DFT results

formula & space group & system & theory & remark & result & measured \\
\hline
otavite (CdCO₃) & R3̄c, No. 167 & +1.5% [0001] uniaxial strain & DFT (PBEsol) & doubtful & κ_lat ⊥ c at 300 K 3.902 W/mK & - \\
β-cristobalite SiO2 & I-42d & - & DFT (PBEsol) & doubtful & κ_lat ⊥ c at 300 K 10.51 W/mK; isotropic average of the lattice thermal conductivity tensor at 300 K in the absence of isotopic disorder 10.16 W/mK & SiO2 (quartz, P3121): thermal conductivity 0.0621 W/(cm K), or 6.21 W/(m K) (single crystal, in the basal plane, 300 K, recommended values, high purity) \\